According to DFT (PBEsol), Ti_5/RuAl(110) (clean surface) (energetically preferred 3D or upright adsorption geometry) has a shortest Ti-Ti distance within the cluster of 2.46 Å, a shortest distance to a surface Ru atom of 2.28 Å, a net Bader charge on the cluster of 2.58 e, a net Hirshfeld spin moment on the cluster of 1.5 μB and an adhesion energy against the free cluster frozen in this shape (positive if bound) of 15.05 eV.